Computed values

- MgSn3O4 (Amm2): r2SCAN electron effective mass 0.30 m₀